{"compound": "MgSc2Te2Br4", "space_group": "C2/m", "method": "r2SCAN+rVV10", "formation enthalpy [eV atom⁻¹]": -1.6}
{"compound": "CaPd2Sn2", "space_group": "P-4m2", "method": "DFT-PBEsol", "crystal density [g/cm³]": 6.41, "DOS(EF) [per eV per atom]": 0.75}
{"compound": "NaBaP", "space_group": "P4/nmm", "method": "DFT-r2SCAN", "total (electronic + ionic) dielectric constant": 22}
{"compound": "LuHS", "space_group": "P4/nmm", "method": "r2SCAN+D4", "me* [mₑ]": 0.36}
{"compound": "K2AgAsBr6", "space_group": "Fm-3m", "method": "r2SCAN+rVV10", "mean atomic volume [Å³/atom]": 31}
{"compound": "rutile-type MnF2", "method": "r2SCAN+U", "maximum local moment m_max [Bohr magnetons]": 4.26, "magnetization [T]": 0.00, "energy of the lowest non-ferromagnetic order relative to the ferromagnetic state [meV per magnetic atom]": -18, "experimental value": "ordered moment 5 μB (rutile, for Mn)"}
{"compound": "BeICl", "space_group": "Cmmm", "method": "rev-vdW-DF2", "mean atomic volume [Å³/atom]": 27}
{"compound": "Li7Pt4SnSb3", "space_group": "R3m", "method": "DFT-r2SCAN", "solar absorptance of a flat surface [%]": 29, "plasmonic FOM (−Re ε/Im ε) at 633 nm": 3.15, "R(633 nm) [%]": 83, "daylight transmittance at a film thickness of 10 nm [%]": 73, "reflectance difference between polarizations at 633 nm [points]": 1, "intermediate-to-maximum principal plasma frequency ratio": 0.99}
{"compound": "Ba3Mg4Cu11", "space_group": "P-3m1", "method": "DFT-r2SCAN", "magnetic moment [μ_B/atom]": 0.0}
{"compound": "Sc3TcAl3Ge2", "space_group": "P-62m", "method": "DFT-PBEsol", "Allen–Dynes logarithmic average frequency [meV]": 18.9, "twice the first moment of the Eliashberg function α²F(ω) [meV²]": 179}
{"compound": "YPd2Si2", "space_group": "I4/mmm", "method": "DFT-r2SCAN", "mean atomic volume [Å³/atom]": 17}
{"compound": "CdIn2I4", "space_group": "I-42m", "method": "r2SCAN+rVV10", "formation enthalpy [eV atom⁻¹]": -0.6}